Computed values

Mg₃Zn₃SeTe₅ [P3m1, #156]
functional: r2SCAN
remark: without LO-TO splitting
maximum zone-center phonon frequency (no LO-TO splitting): 317 cm^-1

CsRbK₄Te₂H₂ [I4/mmm, #139], -4.5% strain along [110], no Poisson relaxation
functional: r2SCAN
remark: without LO-TO splitting
maximum zone-center phonon frequency (no LO-TO splitting): 873 cm^-1

MgLa2SiO6 [R-3]
functional: LDA+U
remark: without LO-TO splitting
maximum zone-center phonon frequency (no LO-TO splitting): 781 cm^-1

PdSn [Cmcm, #63]
functional: PBEsol
remark: without LO-TO splitting
maximum zone-center phonon frequency (no LO-TO splitting): 181 cm^-1

MoAl₂Cu [P4/mmm, #123]
functional: EAM (force field)
remark: doubtful: it relaxed to a cell whose proportions differ from the given one's by over 8%; without LO-TO splitting
maximum zone-center phonon frequency (no LO-TO splitting): 273 cm^-1

Ni3In2Sb [P6/mmm]
functional: PBEsol
remark: without LO-TO splitting
maximum zone-center phonon frequency (no LO-TO splitting): 256 cm^-1

PdAlO₂ [R3̄m, #166]
functional: PBEsol
remark: without LO-TO splitting
maximum zone-center phonon frequency (no LO-TO splitting): 755 cm^-1

Rh₄NiAu [P4/mmm, #123]
functional: LDA
remark: without LO-TO splitting
maximum zone-center phonon frequency (no LO-TO splitting): 255 cm^-1

Pd₃PtAg₂S₆ [P3̄m1, #164], under 4 GPa pressure
functional: HSE06
remark: without LO-TO splitting
maximum zone-center phonon frequency (no LO-TO splitting): 364 cm^-1

Hf₂NbBi [P4/mmm, #123], fixed Hf₂NbSb cell
functional: PBEsol
remark: without LO-TO splitting
maximum zone-center phonon frequency (no LO-TO splitting): 214 cm^-1

SnSi3 [P-3m1], on the lattice of GeSi3
functional: LDA
remark: without LO-TO splitting
maximum zone-center phonon frequency (no LO-TO splitting): 539 cm^-1

Be₂CuAlTe₄ [I4̄2m, #121]
functional: PBEsol
remark: without LO-TO splitting
maximum zone-center phonon frequency (no LO-TO splitting): 473 cm^-1